{"compound": "initially bare diamond(100), with symmetric dimers (2×1), after adsorbing 1.0 HCl per nm²", "system": "removal of one surface atom as CCl(g), A = 1.01 nm² per surface cell", "method": "r2SCAN+rVV10", "remark": "not checked against measurements; an upper bound; its electronic state is in doubt; r2SCAN+rVV10's magnetism here may be an artefact", "minimum removal energy over the sites sampled, any ligands coming from the surface [eV]": 8.49}
{"compound": "SiMe3(NHSiMe3) adsorbed on GaN(0001), with NH2 on three in four of the top Ga atoms and NH3 on the rest", "system": "undissociated, 0.95 molecules/nm²", "method": "r2SCAN+rVV10", "remark": "the slab has an unscreened polarization field", "net QTAIM charge of the adsorbate [e]": -0.03, "change in vacuum level on adsorption [eV]": 0.20}
{"compound": "one H atom captured in an O vacancy in a-InGaSnO_x (In:Ga:Sn = 4:1:1)", "system": "Fermi level at E_c, μ referenced to ½E[O2] and ½E[H2]", "method": "HISS", "remark": "a learned potential made the glass; not checked against measurements", "site-to-site standard deviation of the formation energy in charge state +1 [eV]": 0.41}
{"compound": "initially bare NiSi(010), in the setting Pnma, whose b is the shortest axis, after adsorbing 21.3 O per nm²", "system": "1.13 nm² cell", "method": "r2SCAN+rVV10", "remark": "a rebuilt layer, which a real surface needn't reach; the starting surface has a lower form", "number of cleaved back bonds in the supercell": 85}
{"compound": "hexagonal tantalum nitride TaN", "space_group": "P-62m", "system": "migration of the S interstitial, kick-out configuration with S in place of N at the energy minimum, transport along the fastest axis [001]", "method": "PBEsol + harmonic transition-state theory on rescaled r2SCAN geometries and vibrations", "remark": "not checked against measurements; the small cell strains the interstitial, raising its energy; the small cell strains the saddle, raising its energy; one saddle of the network is mostly a move of host atoms, with an assumed prefactor; a lower path may have been missed; most of the impurity would be trapped at vacancies, so a measured diffusivity would be lower", "log10 diffusivity (m²/s, T = 100 °C)": -65.5, "log10 diffusivity (m²/s, T = 400 °C)": -39.6, "log10 diffusivity (m²/s, T = 800 °C)": -27.5, "effective activation energy of diffusivity, −k_B d(ln D)/d(1/T), at 400 °C [eV]": 4.31, "log10 of the diffusion pre-exponential factor D_0 (m²/s) at 400 °C": -7.3}
{"compound": "the gas-phase dissociation VCl3(OSiMe3)⁻ → VCl3 + OSiMe3⁻", "method": "ωB97M-V//ωB97X-D3(BJ)", "remark": "not checked against measurements", "D(0 K) [eV]": 4.57}
{"compound": "hydrogen-passivated (2×1) reconstruction of the silicon (001) surface, outside the reaction site", "system": "reaction GeH3SiH3(g) → GeH2SiH3* + H* (dissociative adsorption) at neighbouring atoms of two dimers in one row (bare Si and bare Si), lateral cell area of 2.36 nm²", "method": "r2SCAN+rVV10", "length of the newly formed Ge-Si bond in the product [Å]": 2.39, "length of the newly formed H-Si bond in the product [Å]": 1.49}
{"compound": "ScAl", "space_group": "Pm-3m", "system": "free-standing 0.6 nm diameter [100] nanowire, 5 atoms per repeat, as Al3Sc2, 300 K, current along the wire", "method": "RPBE on rescaled r2SCAN geometries", "remark": "not checked against measurements; functionals differ widely on its moments", "Sharvin conductance [G₀]": 2.81, "Sharvin conductance per unit area [×10¹⁵ S/m²]": 0.747, "ballistic conductance per area normalized to the bulk value": 1.97, "(σ/τ)/(σ/τ)_bulk at equal constant τ": 1.28, "ratio of majority-spin to total ballistic conductance [%]": 44}
{"compound": "reduced-density amorphous InGaZnO4 (ρ = 5.24 g cm⁻³)", "system": "O atom (of a hydroxyl; neighbours Ga at 1.88 Å (which has 4 O), In at 2.18 Å (6 O); H at 0.969 Å; 0.97 Å from the defect) at interstitial H (charge +1; as a hydroxyl; nearest metals Ga at 2.4 Å, In at 2.6 Å, Zn at 2.7 Å, Ga at 2.9 Å and Zn at 3.4 Å)", "method": "r2SCAN", "remark": "not checked against measurements; a learned potential made the glass; without the cell's charged background, about 0.2 eV higher per unit of positive charge; with the core hole its sign may differ", "initial-state O 1s core-level shift (CLS) from the mean O binding energy in the defect-free film [eV]": 1.19, "initial-state O 1s core-level shift (CLS) from the same atom's binding energy in the pristine structure [eV]": 1.89}
{"compound": "GaN (hexagonal, P63mc) with 2.78% As occupancy on the N site (1.2×10²¹ cm⁻³)", "system": "periodic dopants in the neutral charge state, lattice vectors of the r2SCAN-relaxed undoped host, spin-orbit effects omitted", "method": "r2SCAN", "remark": "not checked against measurements", "number of free carriers per dopant atom in the host bands": 0.00}
{"compound": "interstitial hydrogen near the interface between GeO2 and Ge(001)", "system": "0.3 Å deep in the amorphous GeO2 measured from interface #2, number of O bonds 1 for charge +1 e and 1 for charge -1 e", "method": "HISS", "remark": "one site in one model; one charge is only metastable; the H stays a proton, with its electrons on the stack's own atoms; the same calculation in HSE06 missed its lab check", "thermodynamic charge-state transition energy (+1/0) from the top of the germanium valence band [eV]": 1.04}
{"compound": "β-Si3N4(0001) surface with 6.0 NH2 and 6.0 NH groups per nm²", "system": "N atom (in C2H10N3Si; bonded to H, N and Si) of the adsorbed product of the step N-SiH(NMe2)2* + N2H4 → N-SiH(NMe2)(NHNH2)* + HNMe2 (earlier: SiH(NMe2)3 binds at N-H and loses NMe2 as HNMe2), adsorbate coverage of 0.67 per nm²", "method": "r2SCAN+rVV10", "remark": "the product may have lower forms", "d_N-H [Å]": 1.01, "length of the N–N bond [Å]": 1.44, "d_N-Si [Å]": 1.73, "height above the topmost non-hydrogen atom of the adsorbate-free surface [Å]": 1.9}
{"compound": "gaseous TeO2(OH)2", "system": "name: dihydroxodioxotellurium", "method": "binary-encounter-Bethe (BEB) theory on G0W0 levels//ωB97X-D3(BJ)", "remark": "not checked against measurements", "total cross section for ionization by electron impact at 100 eV [Å²]": 10.6, "total cross section for ionization by electron impact at 200 eV [Å²]": 9.03, "total cross section for ionization by electron impact at 500 eV [Å²]": 5.60, "total cross section for ionization by electron impact at 1000 eV [Å²]": 3.47}
{"compound": "amorphous Ga-Zn-O with Ga:Zn = 1:5", "system": "O atom (bonded to 3 Zn; 3.47 Å from the defect) at interstitial H (charge +1; as a hydroxyl; nearest metals Zn at 2.4 Å, Zn at 2.5 Å, Zn at 2.6 Å, Zn at 2.8 Å and Zn at 2.8 Å)", "method": "r2SCAN", "remark": "such values missed their lab check; a learned potential made the glass", "electric quadrupole coupling constant C_Q of the O-17 nucleus [MHz]": 5.15, "η_Q": 0.42}
{"compound": "hexagonal aluminum nitride AlN", "space_group": "P6_3mc", "system": "Fe substituting for Al at an undissociated basal screw dislocation, Burgers vector 1/3⟨11-20⟩, line along ⟨11-20⟩, core structure: shuffle set, in the middle of a six-membered ring, one defect per 12.4 Å of line", "method": "r2SCAN", "shortest interatomic distance to Fe at the core in charge state -1 [Å]": 2.03, "net atomic charge of Fe at the dislocation core from Löwdin population analysis, charge state -1 [e]": 1.29, "local magnetic moment of Fe at the dislocation core, charge state -1 (Hirshfeld partitioning) [μB]": 3.45, "distance of the lowest-energy site from the dislocation core centre, charge state -1 [Å]": 1.3, "excess Voronoi volume of its most stable site in the clean dislocation core, for charge state -1 [%]": 3.4}
{"compound": "2H-WS2 (space group P63/mmc) with Os replacing 4.17% of the W atoms (7.7×10²⁰ cm⁻³)", "system": "bulk layered host, neutral dopants in periodic supercell geometry, lattice held at undoped r2SCAN+rVV10 values, site sym. mm2, w/o SOC", "method": "TASK on r2SCAN+rVV10 geometries", "remark": "not checked against measurements", "theoretical Ē_IB − E_VBM of the lowest in-gap impurity band [eV]": 0.49, "theoretical impurity band bottom of the lowest in-gap band, above the VBM [eV]": 0.36, "theoretical upper edge of the lowest impurity band in the forbidden gap relative to the valence-band top [eV]": 0.56, "occupancy of the lowest-energy impurity band lying in the gap [%]": 100, "Os weight of the lowest impurity band in the band gap [%]": 25, "weight on Os neighbor sites of the lowest-lying impurity band in the gap [%]": 12}